Ni(111)/Nb2O5(100) by r2SCAN+rVV10 → vertical distance across the interface 1.77 Å
Pd(111)/anatase-type TiO2(001) by r2SCAN+rVV10 → vertical distance across the interface 1.97 Å
Zn(0001)/MgWO4(010) by r2SCAN+rVV10 → vertical distance across the interface 2.69 Å
Ag(111)/La-terminated La2SiO5(010) by r2SCAN+rVV10 → vertical distance across the interface 2.42 Å
Cr(110)/CaMoO4(001) by r2SCAN+rVV10 → vertical distance across the interface 1.42 Å
Ag(111)/BaWO4(001) by r2SCAN+rVV10 → vertical distance across the interface 2.55 Å
W(110)/MgF2(100) by r2SCAN+rVV10 → vertical distance across the interface 2.20 Å
Os(0001)/baddeleyite-type ZrO2(111) by r2SCAN+rVV10 → vertical distance across the interface 1.74 Å
Al3Sc(111) on Al2O3(01−12) (corundum structure) by r2SCAN+rVV10 → vertical distance across the interface 1.95 Å
TiN(001)/LaAlO3(10−10) by r2SCAN+rVV10 → vertical distance across the interface 2.01 Å
Cr(110) on BeO(10−10) (wurtzite structure) by r2SCAN+rVV10 → vertical distance across the interface 2.03 Å
Cu(111)/rutile-type TiO2(101) by r2SCAN+rVV10 → vertical distance across the interface 1.90 Å